DFT results

* BiIn2P (space group P-4m2, no. 115): M08-SO calculated bandgap energy 0.78 eV
* CdZn2Se3 (space group Cmc21, no. 36): optB86b-vdW calculated bandgap energy 0.94 eV
* LiNbO3-type zinc metatitanate, uniaxial [1-100] strain of +1.6%: HSE calculated bandgap energy 4.53 eV [measured: unstrained ZnTiO3 (R-3): band gap = 3.06 eV]
* ordered Sn0.0625Ge0.75Si0.1875 (space group P3m1, no. 156), -3% (0001) biaxial strain: GGA-PBEsol calculated bandgap energy 0.00 eV